Calculated properties

compound	space group	theory	E_form [eV/atom]
CuNb3O8	Ibam	r2SCAN	-2.56
CaNi8F24	R32	r2SCAN	-2.18
Ga2Se5	P2_12_12, orthorhombic	r2SCAN+rVV10	-0.48
K2Ag2Au	Immm, orthorhombic	r2SCAN	-0.13
Cs2Au	Pbcn, orthorhombic	r2SCAN	-0.21
SrNiH3	Cmcm	r2SCAN	-0.47
Y3CO	Fddd, orthorhombic	r2SCAN	-1.54
TaMn	Pm-3m, cubic	PBEsol	-0.24